[HSE06] Mo₃Se₈Ti in Pmm2, No. 25, neutral missing Se atom (v_Se) (site 3 of 4), 48-atom simulation cell: electronic density of states near the Fermi level (within about 0.4 eV) = 0.226 states/eV per atom
[r2SCAN+SOC] CaCuPdZn in R3m, No. 160: electronic density of states near the Fermi level (within about 0.4 eV) = 0.395 states/eV per atom
[PBEsol] Pd₂Ti in I4/mmm, No. 139, substitutional Sn impurity at the Pd site (Sn_Pd), on 1 of 18 sublattice sites: electronic density of states near the Fermi level (within about 0.4 eV) = 0.575 states/eV per atom
[r2SCAN+rVV10] Co₃Cu₄Pt in P2/m, No. 10: electronic density of states near the Fermi level (within about 0.4 eV) = 0.656 states/eV per atom, DOS spin polarization near E_F = -56.60 %, largest local spin magnetic moment μ_spin = 2.003 Bohr magnetons
[HSE12] Zr2Ta2MoC5 in Imm2, Se substituting for C (site 2 of 5), 1 in 15: electronic density of states near the Fermi level (within about 0.4 eV) = 0.228 states/eV per atom
[LDA] SrIr2GaSn in P4/nmm: electronic density of states near the Fermi level (within about 0.4 eV) = 0.438 states/eV per atom
[PBEsol] In5NAsPSb2 in Pm: electronic density of states near the Fermi level (within about 0.4 eV) = 0.128 states/eV per atom
[PBEsol] AlFe₃ in Fm-3m, No. 225, substitutional Ag impurity at the Al site (Ag_Al), on 1 of 8 sublattice sites: electronic density of states near the Fermi level (within about 0.4 eV) = 1.032 states/eV per atom, DOS spin polarization near E_F = -25.81 %, net spin magnetization integrated over the cell = 47.99 Bohr magnetons, largest local spin magnetic moment μ_spin = 2.402 Bohr magnetons